Simulation summary

When cleavage through a sheet of Sn on Mo sites in the (100) plane of Mo (space group Im-3m) (Sn areal density 2.52 nm⁻², i.e. 1 per 4 in-plane primitive cells, uncharged cell, interlayer spacing 1.58 Å at the cut) is calculated with r2SCAN+rVV10 on r2SCAN geometries (remark: not checked against measurements; r2SCAN probably overstates the clean faces' magnetism), the change in the rigid work of separation per Sn atom (from the pure crystal's) is -2.83 eV, the peak traction (in rigid separation, estimated at r2SCAN's peak opening) is 38.9 GPa and the relative change in the peak traction (from the pure crystal's, estimated at r2SCAN's peak opening) is -12.8 %.